Computed values

CuFe2Ge2 (Pmma), (011) face by r²SCAN -> specific surface energy 1.54 J m⁻²
As3Se2 (R-3m), (01-15) face by r2SCAN+rVV10 (remark: perhaps lowered by a distortion) -> specific surface energy 0.23 J m⁻²
TiK2HF7 (P21/m), (10-2) face by r2SCAN+U+rVV10 -> specific surface energy 0.28 J m⁻²
AlScN2 (Pmc21), (130) face by r²SCAN -> specific surface energy 1.86 J m⁻²
Ba3SrCa2W2O12 (P1), (101) surface by r2SCAN+rVV10 (remark: perhaps lowered by a distortion) -> specific surface energy 1.37 J m⁻²
Ba3IrO6 (C2/m), (11-1) surface by r²SCAN -> specific surface energy 0.78 J m⁻²
In2IrSr (Cmcm), (041) face by r2SCAN+rVV10 -> specific surface energy 1.06 J m⁻²
tetragonal Cr2B, (103) face, no spin by r²SCAN -> specific surface energy 3.93 J m⁻²